Calculated properties

SiO2(101) surface (α-cristobalite) bearing 4.9 OH/nm² as single silanols, reaction O-SiCl3* + H2O → O-SiCl2(OH)* + HCl (co-reactant's ligand exchange; following O-H* + SiCl4 → O-SiCl3* + HCl; the grafted Si is bonded to one O of the surface), slab model with a 1.63 nm² lateral cell / transition-state theory on ωB97M-V//r2SCAN+rVV10 with a CCSD(T) cluster correction (remark: r2SCAN+rVV10 missed its lab check on barriers; a higher saddle may lie on the way) / log10(k/s⁻¹) from the adsorbed state at 300 °C: 3.9 / log10(k/s⁻¹) from the adsorbed state at 400 °C: 4.9
otherwise bare Si(001)-(2×1), reaction H* + H* → H2(g) (recombinative desorption) at facing atoms of two dimer rows (Si-H and Si-H), slab model with a 2.36 nm² lateral cell / transition-state theory on RPBE//r2SCAN+rVV10 (remark: r2SCAN+rVV10 missed its lab check on barriers; a bare dimer is flat rather than buckled in some state; a spin crossing wasn't calculated; a state with two lone dangling bonds may have a lower, spin-polarized form; its electronic state is in doubt) / log10 of k in 1/s for the activated step at a temperature of 400 °C: -3.4 / log10 of k in 1/s for the activated step at a temperature of 600 °C: 0.5 / log10 of k in 1/s for the activated step at a temperature of 800 °C: 2.9 / log10 of k in 1/s for the activated step at a temperature of 1000 °C: 4.6
clean Si(001)-2×1 with its top two layers of Ge, reaction Ge2H6(g) → GeH3* + GeH3* (dissociative adsorption; the two halves go to facing atoms of two dimer rows) at whichever two nearby dimer atoms give the lowest path (bare Ge and bare Ge), slab model with a 2.36 nm² lateral cell / transition-state theory on rev-vdW-DF2//r2SCAN+rVV10 (remark: r2SCAN+rVV10 missed its lab check on barriers) / log10(k/s⁻¹) from the adsorbed state at 800 °C: 8.9 / log10(k/s⁻¹) from the adsorbed state at 1000 °C: 9.4